First-principles data

* tetragonal ZrSnTe [P4/nmm, tetragonal]: Meep, on r²SCAN+rVV10 polarization contrast ratio of the wire grid at a wavelength of 365 nm 44.8 dB, WGP transmittance T at λ = 365 nm 61 %
* α-quartz-type FePO4 [P3121]: Meep, on r²SCAN with the gap of HSE06 polarization contrast ratio of the wire grid at a wavelength of 365 nm 0.0 dB, WGP transmittance T at λ = 365 nm 96 %
* La2Pt3P [R-3m]: Meep, on r²SCAN polarization contrast ratio of the wire grid at a wavelength of 365 nm 25.5 dB, WGP transmittance T at λ = 365 nm 65 %
* zinc-blende GaSb [F-43m], gap: G0W0, wavelength: 365, period: 100, width: 30, height: 150: Meep, on r²SCAN+rVV10 with the gap of G0W0 from r²SCAN polarization contrast ratio of the wire grid at a wavelength of 365 nm 35.4 dB, WGP transmittance T at λ = 365 nm 60 %
* orthorhombic Sr2Rh5B4 [Fmmm, orthorhombic]: Meep, on r²SCAN polarization contrast ratio of the wire grid at a wavelength of 365 nm 22.9 dB, WGP transmittance T at λ = 365 nm 65 %
* rhombohedral ScTi2N [R-3m, rhombohedral]: Meep, on r²SCAN polarization contrast ratio of the wire grid at a wavelength of 365 nm 27.2 dB, WGP transmittance T at λ = 365 nm 66 %
* SrRh2Ge2 [I4/mmm], gap: HSE06, wavelength: 365, period: 100, width: 30, height: 150: an index that was given by hand (remark: with an index that was given by hand) polarization contrast ratio of the wire grid at a wavelength of 365 nm 24.6 dB, WGP transmittance T at λ = 365 nm 67 %, Re(ñ) of the film at 365 nm 1.72, extinction coefficient k of the film at 365 nm 2.82
* rhombohedral Ca2Rh3P [R-3m, rhombohedral]: Meep, on r²SCAN polarization contrast ratio of the wire grid at a wavelength of 365 nm 19.6 dB, WGP transmittance T at λ = 365 nm 63 %